Simulation summary

Within r2SCAN, Cu2C3S3(110) (space group P-1) (S termination above S and CuCS) is found to have a work function of 5.49 eV.
CeCr4Al8(110) (space group I4/mmm) (2 Al termination above 2 Al and CeCr2) was studied in r2SCAN, where its work function equals 4.50 eV.
Within r²SCAN+rVV10, a (0001)-oriented surface of pilsenite (Bi4Te3) (Bi termination above Bi) is found to have a work function of 4.46 eV.
A (100)-oriented surface of Sm-123 (Ba2SmCu3O7) (Cu3O5 termination above Ba2SmO2) was studied in r2SCAN, where its work function equals 6.28 eV.
Within r2SCAN, stannite-type Cu2MnSnSe4(110) (Cu2Se2 termination above MnSnSe2) is found to have a work function of 5.45 eV.
Ti3W(110) (space group Fm-3m) (Ti3W termination above Ti3W) was studied in r2SCAN, where its work function equals 4.19 eV.
Within r2SCAN, YNi2Si(010) (space group Pnma) (Ni termination above YSi) is found to have a work function of 3.92 eV.
LaMg2AuGa(101) (space group I4mm) (Mg termination above Ga) was studied in r2SCAN, where its work function equals 3.54 eV.
Within r2SCAN, Co2Al2Si(01-11) (space group P-3m1) (Al termination above Co) is found to have a work function of 4.58 eV.
BaCa2Mg9(10-11) (space group R-3m) (half a plane of Ca termination above Mg) was studied in r2SCAN, where its work function equals 2.88 eV.
Within r2SCAN, CoSn2(110) (space group I4/mcm) (Sn termination above 2 Co) is found to have a work function of 4.44 eV.
The (10-11) surface of SrPt2Al (space group R-3m) (ending in Pt over Sr) was studied in r2SCAN, where its work function equals 3.36 eV.
antiperovskite Ti3InC(100) (space group Pm-3m) (TiIn termination above Ti2C) was studied in r2SCAN, where its work function equals 4.00 eV.
Li4Ba(0001) (space group P6_3/mmc) (Li3Ba3 termination above Li) was studied in r2SCAN, where its work function equals 2.56 eV.
Within r2SCAN, cubic perovskite CsYbF3(110) (half a plane of F termination above CsYbF) is found to have a work function of 2.12 eV.
V2Ru(103) (space group I4/mmm) (V2Ru termination above V2Ru) was studied in r2SCAN, where its work function equals 4.67 eV.